formula	case	method	remark	out-of-plane IR intensity per cell [km/mol]
amorphous InGaZnO₄ surface model (OH coverage = 6.9 nm⁻²)	band of the In-O stretch of OH bonded to Al and In (mixed with the bend of OH bonded to Al and In; the higher in wavenumber of 2 such; one mode per cell) at the reacting site before the step O-H* + O-AlMe2* → (O)2AlMe* + CH4 (earlier: AlMe3 monomer binds at O-H and loses Me as CH4), 1.2 nm² cell	r2SCAN+rVV10	not checked against measurements; one small patch, and a learned potential made the glass; noisy force constants	4.9